BaCd2O3 (P-3m1, No. 164) by r²SCAN => me* 0.26 mₑ